Computed values

1. KO3Cl phase II (R3m): r²SCAN cell parameter a 5.742 angstrom, c-axis length 8.505 angstrom
2. CdCoO2 (R-3m), (10-10) surface, 4.4 Å film: GGA-PBEsol electron work function 4.63 eV
3. ZrTiGe₂Si₂ (100) surface (C2, monoclinic), 4.4 Å film: GGA-PBEsol N(E) within ~0.2 eV of E_F 0.599 states/eV per atom
4. SnBi, film, in (001) orientation,, about 10 Å thick: LDA electron work function 4.37 eV